{"compound": "Al in place of Sc at the Al₃Sc(111) / TaN(0001) (WC-type, N-terminated) coincidence interface", "system": "one antisite atom per 0.87 nm², matched at 1:4 surface cells, rotated by 0°, TaN strained by -1.6% and -1.6%", "method": "DFT (r2SCAN)", "remark": "this method missed its lab check; an idealized interface, with no sites tried inside the TaN; the conductor would break within itself first; the fracture surfaces are metastable", "work-of-separation change per antisite atom, Rice–Wang, TaN fracture surface (embrittling if negative) [eV]": -1.35, "change in the work of separation per unit area for an antisite atom on the TaN fracture surface [J/m^2]": -0.25}
{"compound": "monoclinic HfO2(001) between TiN(111) electrodes", "system": "mean line of the regular Hf atoms 3 to 5.5 Å from the metal in the monoclinic HfO2(001) in a stack", "method": "PBEsol on r2SCAN geometries", "remark": "one small model of the interface; the frozen core made Hf's shifts 21% too large in test molecules", "σ of the initial-state Hf 4f core-level shifts over atoms [eV]": 0.17}
{"compound": "bare Cu(111) surface", "system": "Cl atom (bonded to 3 Cu of the surface) of reacted SiMe2Cl2 (split into C2H6ClSi (on Cu) and Cl (on Cu)), coverage 1.14 per nm²", "method": "r2SCAN ΔSCF on r2SCAN+rVV10 geometries", "remark": "its lab check passed, but had no case like this; other products may be lower", "BE(Cl 2p3/2) relative to the Fermi edge with single-line experimental calibration [eV]": 198.36}
{"compound": "bulk Y₂O₃ crystal", "space_group": "Ia-3", "system": "etch reaction 1/2 Y2O3(s) + 3 HCl(g) + TMEDA(g) → YCl3(TMEDA)(g) + 1.5 H2O(g) (TMEDA = tetramethylethylenediamine)", "method": "HSE06-D3(BJ)//r2SCAN+rVV10", "remark": "only r2SCAN+rVV10 has a lab check's verdict", "net reaction energy per atom removed [eV]": -1.22}
{"compound": "Cs single atom on pristine GaS monolayer, free-standing", "system": "where it lands, in a periodic sheet of 64 atoms", "method": "r2SCAN+rVV10", "remark": "the spin state depends on the k-mesh", "highest occupied molecular orbital (HOMO) energy with respect to the vacuum on the atom's side of the sheet [eV]": -2.19, "lowest unoccupied molecular orbital (LUMO) energy with respect to the vacuum on the atom's side of the sheet [eV]": -2.09}
{"compound": "TiN(111), with a full layer of O in the places of the next N, and H on one O in three", "system": "pentakis(dimethylamido)tantalum adsorbed, 0.93 nm² cell", "method": "r2SCAN+rVV10", "minimum N(molecule)–H(surface) distance [Å]": 1.96, "total Bader charge of the adsorbed molecule [e]": 0.07}
{"compound": "Ca-substituted wurtzite ZnO (50% cation-site substitution)", "system": "stress-free, one quasi-random Zn24Ca24O48 cell", "method": "DFT (r2SCAN)", "remark": "not checked against measurements", "cell parameter a [Å]": 3.609, "unit-cell parameter c [Å]": 4.991}
{"compound": "TiCpCl3 adsorbed on Al-terminated γ-TiAl(110)", "method": "detailed balance with unit sticking on rev-vdW-DF2", "remark": "this method missed its lab check on binding energies", "lg(k_des/s⁻¹) at T = 200 °C": 7.5, "lg(k_des/s⁻¹) at T = 300 °C": 9.1, "lg(k_des/s⁻¹) at T = 400 °C": 10.1}
{"compound": "gaseous TiCpMe3", "system": "name: (cyclopentadienyl)trimethyltitanium", "method": "ωB97M-V//ωB97X-D3(BJ)", "remark": "not checked against measurements", "ionisation energy (vertical) [eV]": 9.07, "ionization energy (adiabatic, cation rearranged) [eV]": 6.27, "electron affinity (vertical) [eV]": 0.25, "adiabatic EA [eV]": 0.79, "vertical detachment energy (VDE) of the anion [eV]": 1.12}
{"compound": "reaction Mo(Cp)* + O* → Mo(cyclo[CCHCHCHCH])* + OH* on Mo(321)", "method": "optB88-vdW//rev-vdW-DF2", "remark": "the same calculation in rev-vdW-DF2 missed its lab check", "ΔE‡ from the separately adsorbed reactants [eV]": 1.25}
{"compound": "layered hexagonal GaN alloyed with Sc (50% of the cation sublattice), flat layers imposed", "system": "clamped to the wurtzite phase's (0001) plane at 0% biaxial strain, one quasi-random Ga24Sc24N48 cell", "method": "DFT (r2SCAN)", "remark": "not checked against measurements", "cell parameter a [Å]": 3.383, "unit-cell parameter c [Å]": 4.736}
{"compound": "amorphous Al2O3 with 7.2 F per nm²", "system": "F atom (bonded to 2 Al of the surface) of reacted XeF2 (split into Xe (with no bond to the surface) and 2 × F (on Al)), coverage 0.90 per nm²", "method": "PBEsol ΔSCF on r2SCAN+rVV10 geometries", "remark": "not checked against measurements; one small patch, and a learned potential made the glass; the surface is metastable, as it has a lower form; other products may be lower", "F 1s XPS chemical shift referenced to the F atom bonded to Xe in the free XeF₂ molecule [eV]": 3.23}